With r²SCAN + transition-state theory with r²SCAN vibrations, we obtain for orthorhombic IrSi in Pnma (off-stoichiometric, +0.2 at.% Si) (remark: this method missed its lab check on diffusion in compounds; the perfect crystal would probably distort at 0 K; a lower path may exist; the crystal distorts easily, so it may depend on the cell; may not be converged with the cell's size) a D$_{0}$,b(formula unit), net transport, not tracer of 4e-07 cm²/s.